RPBE gives the Si_Ti substitutional defect at the Σ5 (210)[001] STGB in B1-type TiN (1 solute atom per 0.80 nm²) (remark: not checked against measurements; the solute relaxes over 1 Å off that site) a segregation energy from a substitutional site in bulk TiN (negative if bound) (most stable site) of -0.64 eV.